DFT results

hybrid DFT (HSE06) gives the Mn_{Co} defect in Ir₂Co intermetallic (C2/m) (x_Mn = 25%) a density of states within about 0.4 eV of the Fermi level of 0.585 states/eV per atom, a spin polarisation near the Fermi level of 4.35 %, a net spin moment of the cell of 10.25 μB and a largest spin moment on one atom of 3.839 μB.

optB88-vdW gives Y₆As₂SbBi₃ (P1̄) a density of states within about 0.4 eV of the Fermi level of 0.175 states/eV per atom.

hybrid DFT (HSE06) gives the Bi_{P} defect in chalcopyrite zinc tin phosphide (I4̄2d) (x_Bi = 25%) a lattice constant a of 5.868 Å, a lattice constant c of 11.73 Å, a mean distance from the doped site to its 4 nearest neighbours of 2.762 Å and a change in volume per atom of 10.95 %.

HISS gives Zr₂CoNi intermetallic (P2₁/m) a computed band gap of 0.00 eV.